Formula & Symmetry & Functional & Inverse range of the screening [Å⁻¹] \\
\hline
AgIn5Se8 & P-42m & a fit to the RPA's screening (on r2SCAN's bands) & 1.17 \\